FrLiMgTe2 [I-4m2] was studied in r2SCAN+rVV10 shifted to the HSE06 gap, where its optical absorption edge at 1 μm⁻¹ (direct transitions only) equals 3.21 eV, its calculated excess of the optical onset over the energy gap equals 0.04 eV, its optical absorption edge at 10 μm⁻¹ (direct transitions only) equals 4.05 eV, its 589 nm absorption coefficient due to k-conserving transitions equals 0.00 per μm and its limiting efficiency of a 0.5-micrometre-thick solar cell based on the direct absorption spectrum equals 2.7 %.